DFT results

Crystal & Symmetry & System & Method & Remark & Result \\
\hline
amorphous indium gallium zinc oxide with an atomic ratio of In:Ga:Zn = 3:1:2 & - & In atom (bonded to 5 O at 2.09 to 2.19 Å), undefected host, quenched structure no. 3 & LAK on r2SCAN geometries & such values missed their lab check, which had only other elements; a learned potential made the glass; the sign means little, as η is near 1 & quadrupole coupling constant C_Q of ¹¹⁵In 218 MHz \\
Mo (110), bare & - & reaction MoO2Cl2 → MoO2Cl* + Cl* at a full inhibitor layer of pyrrole (bound by pyrrole → C4H4N* + ½ H2; 4.6 per nm²), at a gas pressure of 10 Pa, in a 1.54 nm² simulation cell & transition-state theory on optB88-vdW//r2SCAN+rVV10 & not checked against measurements; from a constrained structure, not a true saddle; other bonds change too; the adsorbed precursor is ionized, so this holds only at about one per cell; the inhibitors move aside, over an unknown barrier; the product can fall back, so it assumes a further step that takes 1 s; the top may be a constrained point on the way into the layer; with estimated vibrations & log10(r_net / s⁻¹) per site at 250 °C, competing reactions neglected -2.7; log10(r_net / s⁻¹) per site at 400 °C, competing reactions neglected -5.3; log10(r_net / s⁻¹) per site at 550 °C, competing reactions neglected -6.9 \\
adlayer of acac on Ni/Si-terminated NiSi(010) (axes b < a < c) & - & 1.73 nm² cell, acac: acetylacetonate & RPBE//rev-vdW-DF2 & not checked against measurements; a forced packing, past saturation & adlayer energy of formation normalized per adsorbate, 4.0 adsorbates per nm², reference gases CH4, H2O and H2 6.50 eV; adlayer energy of formation normalized per adsorbate, 4.6 adsorbates per nm², reference gases CH4, H2O and H2 6.94 eV \\
AlSb & F-43m & coherent twin boundary on (111), a rotation twin, under 2% tensile biaxial strain in the plane & LDA on r2SCAN geometries & not checked against measurements & fault energy per unit area 15.5 mJ/m² \\
reaction Zn(N(CH3)2)(C2H5)* → Zn(N(CH3)2)* + C2H5* on W(110) & - & - & r2SCAN+rVV10//rev-vdW-DF2 & this method puts whole depositions too far uphill & reaction energy for separately adsorbed reactants and products -0.85 eV \\
Si(100)-(2×1) with every dimer capped by one OH and one H, the OH groups aligned on one side of the row & - & surface Si atom (bonded to O and 2 Si, and to O of the adsorbate; 1.4 Å below the adsorbate-free surface's top heavy atom) beside reacted HCOOH (inserted into a surface Si-Si bond), surface concentration Γ = 0.85 nm⁻² & PBEsol ΔSCF on r2SCAN+rVV10 geometries & other products may be lower & EB(Si 2p3/2) (adsorbate-free surface E_vac = 0, calibrated to one experimental line) 105.20 eV; XPS chemical shift of Si 2p3/2 from the substrate component 1.49 eV \\
freestanding (111)-oriented HfO2 thin film 2 cation layers thick, cut from the ferroelectric orthorhombic Pca2_1 phase & - & c as polar axis, both surfaces F-substituted, each with 4 × (2 F for one O) per 45 Å², P+ and P− faces as cut & r2SCAN+rVV10 & not checked against measurements; the film left that phase as it relaxed, and what it became depends on the search; the phase may yet survive in DFT & area-normalized excess energy ΔE/2A (average of both faces, relative to the crystal and free HF and H2O at 0 K) -0.998 J m⁻²; relative energy ΔE with the bulk m-phase (P21/c) and isolated HF and H2O at 0 K as reference states -654.6 meV per cation; reaction energy relative to the bare film per O replaced by 2 F, consuming HF and releasing H2O (negative if favorable) -1.823 eV; difference in vacuum energy level, positively poled face minus negatively poled face -0.26 eV \\
sinoite (Si2N2O) & - & substitutional C on the N site, defect charge 0, C1 point symmetry & r2SCAN & - & interatomic distance d_C–Si from the defect C, averaged over 3 adjacent Si atoms 1.805 Å; total spin magnetic moment 1 μ_B \\